formula, space group, case, theory, surface energy [J/m2], measured
monoclinic Bi1 Br1 Cd1 S2, C2/m, "(1 0 0) slab, 13.3 Å slab", PBE, 0.29, -
tetragonal Al2 Co1 Ru1, P4/mmm, "(1 1 0) slab, 6.2 Å slab", PBEsol, 2.45, -
Hf3CN2, I4/mmm, "(110) surface, 11.4 Å film", PET-OMAD-S (machine-learned potential), 1.58, -
hcp Mg, P6_3/mmc, "(0001) slab, 7.7 Å slab", PBEsol, 0.62, Mg (P63/mmc): mean surface energy = 0.79 J/m²